Calculated properties

1. Cd2MgSeTe2 in No. 156: revTPSS conduction-band effective mass 0.10 mₑ